Computed values

amorphous HfO2 film on amorphous InGaZnO4, Ga atom (bonded to 5 O at 1.85 to 2.20 Å; 3.3 Å from the defect's centre; 4.1 Å into the amorphous InGaZnO4 from the interface) at interstitial H (charge +1; 6.8 Å into the amorphous InGaZnO4 from the interface) in a stack
functional: HSE
remark: one small model of the interface
ground-state IAO charge of Ga: 1.05 e

a-InGaO (In:Ga = 2:1), O atom (bonded to 3 In; 3.09 Å from the defect) at an O vacancy (charge +2; the missing O was bonded to 1 In and 2 Ga; nearest metals Ga at 2.6 Å, In at 2.7 Å, In at 2.9 Å, Ga at 2.9 Å and Ga at 3.5 Å)
functional: HSE06 on r²SCAN geometries
remark: such values missed their lab check; a learned potential made the glass; includes a lasting rearrangement of the glass
¹⁷O C_Q: 5.32 MHz

N2H4* + F* → NH2NH* + HF* on Mo(321) (10.8 F/nm² precoverage), surface cell area 1.11 nm²
functional: harmonic transition-state theory on RPBE//rev-vdW-DF2
base-10 logarithm of the per-site reverse rate constant in s⁻¹ at 300 °C and unit coverages: 5.8

the reactant complex of the gas-phase ligand exchange NbH3Cp2 + AlCl3 → NbH3CpCl + AlCpCl2, singlet
functional: ωB97X-D3(BJ)
entropy difference ΔS vs. free reactants (298 K, 1 bar): -170.6 J/(mol K)
length of the additional Nb-Al bond between the two reactants: 3.22 Å
Mayer bond order of the extra niobium–aluminum bond connecting the two reactant fragments: 0.30
length of the additional H-Al bond between the two reactants: 1.68 Å
Mayer bond order of the extra hydrogen–aluminum bond connecting the two reactant fragments: 0.36
Σq_Hirshfeld (atoms of reactant 1): 0.37 e

cubic diamond (C), pair made of an O substitutional and a Sn substitutional, charge-state-specific ground-state geometry
functional: DD-r²SCAN
V_rel (q = 0): 17.9 Å³
minimum dE_f/dε over defect orientations for biaxial tensile strain in the (001) plane, charge state 0: -1098 meV/%
(dE_f/dε_∥)_max over orientations, (001) biaxial strain, tension positive, q = 0: -611 meV/%
dE_f/dε for uniaxial stress ∥ [110] (ε > 0 in tension, q = 0, min. over orientations): -639 meV/%
highest slope of formation energy vs. tensile strain among defect orientations, uniaxial stress along [110], charge 0: -191 meV/%

amorphous InGaZnO4, Ga atom (bonded to 4 O; 3.62 Å from the defect) at an O vacancy holding one H (charge -1; as H on metal; the missing O was bonded to 3 In and 1 Zn; nearest metals In at 1.7 Å, Zn at 1.7 Å, In at 2.1 Å, In at 2.5 Å and Ga at 3.6 Å)
functional: r²SCAN
remark: such values missed their lab check; a learned potential made the glass; it may ionize in a larger cell; metals trap two of the electrons, and in HSE06 such forms are almost never as stable as charge +1
⁷¹Ga quadrupole coupling constant (C_Q): -13.9 MHz
EFG asymmetry parameter η: 0.81

a-InZnO (In:Zn = 1:5), Zn atom (bonded to 4 O; 2.74 Å from the defect) at interstitial H (charge +1; as a hydroxyl; nearest metals Zn at 2.2 Å, Zn at 2.4 Å, Zn at 2.4 Å, Zn at 2.7 Å and In at 2.7 Å)
functional: LAK on r²SCAN geometries
remark: such values missed their lab check; a learned potential made the glass; includes a lasting rearrangement of the glass
QCC C_Q for Zn-67: 10.8 MHz

GaSb (space group F-43m), knocked-on gallium atom, PKA coordinated by 4 Sb, 144-atom supercell, 0 K, recoil about 3° off [110] and 38° from the direction to a bonded neighbor, impact parameter 0.2 Å with the Ga atom 4.3 Å ahead, single trajectory, PKA energy 8.29 eV
functional: r²SCAN molecular dynamics
time of maximum potential energy: 218.8 fs
distance of the primary knock-on atom (PKA) from its initial position when the potential energy is highest: 4.16 Å
d_min(Ga–Ga) reached in the cell: 2.58 Å
shortest Ga-Sb interatomic distance in the supercell during the trajectory: 2.08 Å
d_min(Sb–Sb) reached in the cell: 3.06 Å

amorphous indium gallium zinc oxide with an atomic ratio of In:Ga:Zn = 1:1:2, O atom (neighbours Zn at 1.96 Å (which has 4 O), Zn at 1.98 Å (4 O), Zn at 2.01 Å (4 O), In at 2.20 Å (6 O); 2.57 Å from the defect) at an O vacancy (charge 0; the missing O was bonded to 1 Ga and 3 Zn; nearest metals Ga at 1.4 Å, Zn at 1.7 Å, Zn at 2.0 Å, Zn at 2.2 Å and In at 2.9 Å)
functional: r²SCAN with half a core hole
remark: such values missed their lab check; a learned potential made the glass
E_onset(with defect) − E_onset(without defect) for the same atom's O K-edge absorption: -0.14 eV
change in oxygen K-edge X-ray absorption centroid energy from that of the same atom without the defect: -0.09 eV

reaction Pt(CH3)2(cod)(g) + 10 (CH3)2NNH2(g) → Pt(s) + 10 CH3NCH2(g) + 10 HCN(g) + 19 H2(g), cod: 1,5-cyclooctadiene
functional: rev-vdW-DF2
remark: this method missed its lab check, putting depositions too far uphill
ΔE_elec of reaction: 19.34 eV
Gibbs free energy of reaction at 200 °C and 1 bar partial pressure of each gas: -5.30 eV
Gibbs free energy of reaction at 300 °C and 1 bar partial pressure of each gas: -9.32 eV
Gibbs free energy of reaction at 400 °C and 1 bar partial pressure of each gas: -13.41 eV

atomic hydrogen adsorbed on the Si-terminated (111) surface of CoSi2 with 9.9 preadsorbed chlorine atoms per nm², surface cell area 1.12 nm²
functional: rev-vdW-DF2
remark: the surface itself rearranges; the layer has a lower arrangement that the search missed; may include a further rebuilding of the surface
shortest H–Co bond length between adsorbate and surface: 1.52 Å
shortest H–Si bond length between adsorbate and surface: 1.76 Å

Hf migration along the N-terminated Cu(111)/TiN(111) coincidence interface, periodic interface cell with 4:3 surface cells, 30° between the lattices, TiN strain -2.4% × -2.4%
functional: GGA-PBEsol
remark: the same calculation in r2SCAN missed its lab check; an idealized interface; may depend on the cell's width
activation energy in the easiest direction minus the bulk value: 2.22 eV
lowest grain-boundary diffusion activation energy relative to bulk, including the segregation energy: -0.52 eV